Computed values

non-crystalline InGaZnO4 formed by cooling at 270 kelvin per picosecond, O atom (bonded to 1 In, 1 Ga and 1 Zn; 3.41 Å from the defect) at interstitial H (charge -1; as a hydroxyl; nearest metals Ga at 2.4 Å, In at 2.5 Å, Zn at 2.6 Å, In at 2.7 Å and Zn at 2.7 Å) / r²SCAN (remark: not checked against measurements; a learned potential made the glass; it may ionize in a larger cell; metals trap two of the electrons, and in HSE06 such forms are almost never as stable as charge +1; includes a lasting rearrangement of the glass; without the cell's charged background, about 0.2 eV higher per unit of positive charge; with the core hole its sign may differ) / initial-state chemical shift of the O 1s binding energy from its mean in the defect-free film -0.16 eV / O 1s binding energy shift in the initial-state approximation, relative to the same atom without the defect 0.29 eV